* YLaSiGeO7 (space group P1, no. 1), +3.6% biaxial strain parallel to (010): PBE computed electronic band gap 4.3 eV
* SnGeSb2Te5 (space group R3m, no. 160), -2.4% biaxial strain parallel to (0001): rev-vdW-DF2 computed electronic band gap 0.0 eV
* GaZn2 (space group I4/mmm, no. 139): LAK computed electronic band gap 0.0 eV
* In2AlP3 (space group I-4m2, no. 119), lattice parameters set to In2AlAs3 values: PBE0@PBE computed electronic band gap 1.9 eV